Au4ZrO4 (P1) by r²SCAN → E_f -1.2 eV atom⁻¹
YIn4N5 (R-3m) by r²SCAN → E_f -0.3 eV atom⁻¹
CaPt3P2F2 (P-1), no spin by r²SCAN → E_f -1.8 eV atom⁻¹
CoPtGa2O6 (P-31m, No. 162) by r²SCAN+U → E_f -1.6 eV atom⁻¹
WBO4 (I41/amd, No. 141) by r²SCAN+U → E_f -2.3 eV atom⁻¹
RhTaMoO7 (P1), no spin by r²SCAN+rVV10 → E_f -2.2 eV atom⁻¹
MnBeSi (P21/m, No. 11) by r²SCAN → E_f 0.0 eV atom⁻¹
Nb2Cr4C3 (P21/m) by r²SCAN → E_f -0.2 eV atom⁻¹
TaVGe2 (Immm) by r²SCAN → E_f -0.2 eV atom⁻¹
Zn3In2O4 (I-4m2) by r²SCAN → E_f -1.3 eV atom⁻¹
Sn7Ge3 (P21) by r²SCAN → E_f 0.0 eV atom⁻¹
CaCd4O5 (I4/m, No. 87) by r²SCAN → E_f -1.7 eV atom⁻¹